DFT results

| Formula | Case | Method | Remark | Result |
|---|---|---|---|---|
| 4H-SiC | (Va(C)–Cl(C)) defect complex, h-site C next to h-site C, N↑ − N↓ equivalent to 1 μB with defect charge 0 and 0 μB with defect charge -1 | DD-r2SCAN | such values missed their lab check | energy released on relaxing charge state 0 from the equilibrium geometry of charge state -1 to its own 0.59 eV; Huang–Rhys factor in charge state 0, starting from the geometry of charge state -1 9.1; effective phonon energy ħΩ in charge state 0, along the 0/-1 configuration coordinate 60 meV; energy released on relaxing charge state -1 from the equilibrium geometry of charge state 0 to its own 0.46 eV; Huang–Rhys factor in charge state -1, starting from the geometry of charge state 0 6.8; effective phonon energy ħΩ in charge state -1, along the 0/-1 configuration coordinate 61 meV |
| B–O bond cleavage in B(OH)2-OSi(OH)3 (a borosilicate glass cluster model) by H2F3⁻ in aqueous solution | explicit solvation by 3 further H2O, 1 mol dm⁻³ etchant, by an associative mechanism | LC-ωPBE-D3(BJ)/SMD//B3LYP-D4 | this method missed its lab check | ΔG of the reactant complex vs. separated reactants (25 °C) 11.8 kJ/mol; Gibbs free energy of the first transition state (B-F bond formation and H transfer) relative to the separated reactants at 25 °C 42.7 kJ/mol; relative Gibbs energy of intermediate 1 (adduct, 25 °C, separated reactants = 0) 11.9 kJ/mol; ΔG of the second intermediate vs. separated reactants (adduct, 25 °C) 26.5 kJ/mol; free energy of the third transition state (B-O bond breaking) with respect to the isolated reactants at 25 °C 36.5 kJ/mol; Gibbs free energy of the product complex relative to the separated reactants at 25 °C -3.0 kJ/mol |
| ZrO2 in the tetragonal P42/nmc phase with 12.5% scandium and 12.5% tantalum substitution on the cation sublattice | fully relaxed, single Zr24Sc4Ta4O64 SQS | HSE06 on r2SCAN+rVV10 geometries | not checked against measurements | computed VBM–CBM gap (counting any defect levels) 5.54 eV |
| SiCl4 adsorbed on Si-terminated tetragonal MoSi2(112) precovered with 3.2 CH per nm² | slab cell with a surface area of 1.24 nm² | rev-vdW-DF2 | - | net adsorbate charge (Bader partitioning of the electron density) -0.03 e; adsorbate-induced work function change -0.11 eV; highest harmonic vibrational frequency of the adsorbate 592 cm⁻¹ |
| amorphous indium-zinc oxide (1:1 In:Zn) | Zn atom (bonded to 4 O; 2.69 Å from the defect) at an O vacancy (charge +2; the missing O was bonded to 3 In and 2 Zn; nearest metals In at 2.0 Å, In at 2.4 Å, Zn at 2.5 Å, Zn at 2.7 Å and In at 2.7 Å) | LAK on r2SCAN geometries | such values missed their lab check; a learned potential made the glass | ⁶⁷Zn quadrupolar coupling constant C_Q -18.9 MHz |
| La/Ta co-substituted Pca2₁ ZrO2 (La on 12.5% of cation sites, Ta on 12.5% of cation sites) | zero pressure, single Zr24La4Ta4O64 SQS realization, uniform (no nucleation or domain walls) switching through the tetragonal phase | r2SCAN+rVV10 | not checked against measurements; the polar phase is strongly distorted | ferroelectric switching barrier 20.1 meV per formula unit; energy difference between the reversed and initial states at fixed dopant positions -0.9 meV per formula unit; Psp (half the switching charge along c) 38.3 μC cm⁻² |
| substitutional Mo atom in the top layer of Cu(111) | - | RPBE on rescaled rev-vdW-DF2 geometries | the same calculation in rev-vdW-DF2 missed its lab check on pure metals; magnetic, but relaxed without spin | substitution energy of Mo for Cu relative to bulk Mo and bulk Cu 2.27 eV; segregation energy relative to the equivalent site 4.1 Å below the surface (negative if this site is favored) 0.47 eV |
| undercoordinated In with one dangling bond, two bonds to P and one to O near the interface of HfO2-capped, In-terminated InP(001) | 0.9 Å into the InP from interface 2, the lower cation-terminated (001) face of InP against HfO2, total charge +1, reaction: In-H + H in a bond of the channel → bare In + H2 | HSE06 + transition-state theory with a kT/h prefactor | one path at one site in one model; the bonds that change differ from those named; the products have a lower arrangement; not checked against measurements | log10 kr (s⁻¹, ZPE-corrected, T = 125 °C) -1.5; log10 kr (s⁻¹, ZPE-corrected, T = 400 °C) 4.6 |